Simulation summary

gas-phase reaction ZnH(OtBu) → Zn + tBuOH / ωB97M(2)//PBE0-D3(BJ) (remark: not checked against measurements) / H<sub>TS</sub> − H<sub>reactants</sub> at 298 K, single step: 269.9 kJ/mol
the gas-phase reaction Si(CH3)2(N(CH3)2)2 + HOSiH2OSiH2OH → Si(CH3)2(N(CH3)2)(OSiH2OSiH2OH) + HN(CH3)2, path: proton relay through the neighboring OH; second reactant: a molecular model of a pair of neighbouring silanols; surface modeled: silica / ωB97M-V//ωB97X-D3(BJ) (remark: not checked against measurements; the direct proton transfer may be lower; a far lower saddle may exist) / activation enthalpy at 298 K relative to the separated reactants on the singlet surface: 62.0 kJ/mol